Simulation summary

Crystal  Space group  Method  Room-temperature resistivity [micro-ohm cm]
cubic Ca-La-Zn-In compound CaLaZnIn  F4̄3m  PBEsol  34.9